Simulation summary

- Hf2Sc4CuAu (space group Pmmm, No. 47), 1/1 superlattice: r²SCAN mean bond length at the Au site for 12-fold coordination 3.002 Å